First-principles data

[GFN1-xTB (tight binding)] Nb2W2S5Se3 in Cm (remark: doubtful: it relaxed to a cell whose proportions differ from the given one's by over 8%): mean density of states in a window of roughly ±0.4 eV centred on E_F = 0.548 states/eV per atom
[GGA-PBEsol] La2Ir2Al3 in C2/m: Debye temperature Θ_D from the average sound velocity = 280.2 K
[HSE] BiInNi2O6 in R3, neutral indium-site vacancy (VIn), 40-atom supercell, referenced to the pure elements (remark: doubtful: it includes the strain energy of another functional's geometry): formation energy E_f = -0.71 eV
[rev-vdW-DF2] Ca3Ir2Ga in R-3c, Si substituting for Ga, 1 in 4: mean density of states in a window of roughly ±0.4 eV centred on E_F = 0.515 states/eV per atom
[r²SCAN] copper germanate (CuGeO3) in P21/c, (010) slab, 10.1 Å thick film (remark: doubtful: two programs disagree under PBEsol): net spin moment = 0.20 Bohr magnetons per atom
[HSE] Mg3Y3IrCuZn in P3, neutral iridium on the magnesium site (IrMg), 27-atom supercell: mean density of states in a window of roughly ±0.4 eV centred on E_F = 0.615 states/eV per atom
[HSE] La2Cr2CSi2 in I4/mmm, (100) surface, 7.9 Å film: mean density of states in a window of roughly ±0.2 eV centred on E_F = 0.390 states/eV per atom, spin polarization around the Fermi energy = -31.69 %, largest on-site spin moment = 2.569 μ_B
[GGA-PBEsol] SrGa2Al in Pnma: mean density of states in a window of roughly ±0.4 eV centred on E_F = 0.312 states/eV per atom
[HSE12] ZrNb3Ta2Au4 in Amm2: calculated energy gap = 0.00 eV
[r²SCAN] Pt2Te3 in R-3c, lead replacing platinum (PbPt), substituted fraction x = 1/12: mean density of states in a window of roughly ±0.4 eV centred on E_F = 0.498 states/eV per atom
[HSE] CuAu-type NbIr, lithium replacing niobium (LiNb), substituted fraction x = 1/16: ΔE_sub = 0.92 eV
[LDA] TaMo2S6, neutral Mo vacancy (site 1 of 2) in a sheet, 27-atom cell, from the pure elements (remark: doubtful: it includes the strain energy of another functional's geometry): formation energy E_f = 6.94 eV
[r²SCAN] La3PSe2 in Immm, (001) slab, 6.4 Å thick film: surface energy γ = 0.81 J/m2
[r²SCAN] Ta2NbIn2Se6 in C2: mean density of states in a window of roughly ±0.4 eV centred on E_F = 0.311 states/eV per atom
[EAM (force field)] Pt2AuAg3 in P-3m1, (0001) surface, 21.2 Å film: surface energy γ = 0.71 J/m2
[r²SCAN] Mg8Ag2In in Imm2, gallium replacing indium (GaIn), substituted fraction x = 1/4: ΔE_sub = -0.13 eV